First-principles data

| formula | space group | theory | relative energy vs. the Imm2 ordering with 62% heteroatomic pairs [meV per atom] |
|---|---|---|---|
| TaTiN2 | Pmm2, #25 | MACE-MPA-0 (machine-learned potential) | 11.54 |